rVV10 run on LaSi2 (lanthanum disilicide) (space group P4332) finished: N(E) within ~0.4 eV of E_F = 0.736 states/eV per atom
rSCAN run on fcc ruthenium finished: N(E) within ~0.4 eV of E_F = 1.073 states/eV per atom
DFT-PBEsol run on Ti4MoN3 (space group P63/mmc) finished: N(E) within ~0.4 eV of E_F = 0.597 states/eV per atom
DFT-PBEsol run on Zr4Co7Ge6 (space group Im-3m), +1.6% biaxial strain in the (001) plane finished: N(E) within ~0.4 eV of E_F = 0.513 states/eV per atom, E(ε) − E(0) = 7.168 meV/atom, mean in-plane stress σ_∥ (positive = tensile) = 5.114 GPa
DFT (r2SCAN) run on K3W4O12 (space group Im-3m), at 16 GPa (remark: doubtful) finished: N(E) within ~0.4 eV of E_F = 0.161 states/eV per atom
DFT (r2SCAN) run on Nb2CrCo3 (space group P63/mmc) finished: N(E) within ~0.4 eV of E_F = 1.139 states/eV per atom
DFT-PBE run on Hf2WTaO8 (space group Cmmm), -1% biaxial strain in the (001) plane finished: N(E) within ~0.4 eV of E_F = 0.510 states/eV per atom
DFT-PBEsol run on AlB6N4Sb3 (space group Cm) finished: N(E) within ~0.4 eV of E_F = 0.165 states/eV per atom
DFT-PBE run on PtSb4 (space group Ccce) finished: N(E) within ~0.4 eV of E_F = 0.565 states/eV per atom
AM05 run on Li2SrTa2S7 (space group I4/mmm), at 2 GPa (remark: doubtful: the average over energy may be far from the value at the Fermi level itself, and can even change the other way) finished: N(E) within ~0.4 eV of E_F = 0.166 states/eV per atom
DFT-PBE run on Ti5Nb5Ge6 (space group Amm2), +3.6% uniaxial strain along [100] finished: N(E) within ~0.4 eV of E_F = 0.751 states/eV per atom
DFT-PBEsol run on ZnCdNi4O8 (space group F-43m), no spin (remark: doubtful) finished: N(E) within ~0.4 eV of E_F = 0.782 states/eV per atom
PBE+D3(BJ) run on TaNbW2Se8 (space group P-6m2), -1% uniaxial strain along [11-20] finished: N(E) within ~0.4 eV of E_F = 0.378 states/eV per atom, E(ε) − E(0) = 1.146 meV/atom, stress along the uniaxial loading direction (positive for tension) = -1.679 GPa
DFT (LDA) run on CrS2 (space group Fd-3m), spins ferromagnetic finished: N(E) within ~0.4 eV of E_F = 0.675 states/eV per atom, spin polarisation in the vicinity of the Fermi level = 77.27 %, max. atomic spin moment m_s = 2.441 Bohr magnetons
LAK run on CrTe2 (chromium ditelluride) (space group Pa-3), spins ferromagnetic finished: N(E) within ~0.4 eV of E_F = 0.510 states/eV per atom, spin polarisation in the vicinity of the Fermi level = 64.81 %, max. atomic spin moment m_s = 3.800 Bohr magnetons
GFN1-xTB (tight binding) run on ZnC12 (space group P6/mmm), on the lattice of LiC12 finished: N(E) within ~0.4 eV of E_F = 0.162 states/eV per atom